crystal	symmetry	method	400–700 nm absorption cross section per volume of a sphere in water in the small-particle limit [μm²/μm³]	700–1350 nm absorption cross section per volume of a sphere in water in the small-particle limit [μm²/μm³]
LaMg₅	P6/mmm, No. 191	r2SCAN meta-GGA	18	3.9
HfTi₃CN₃	Pm3̄m, No. 221	r2SCAN meta-GGA	31	5.4
SrPb2PtO6	P21/c	r2SCAN meta-GGA	9.8	11
LaPdIn	Pnma, No. 62	r2SCAN meta-GGA	18	4.6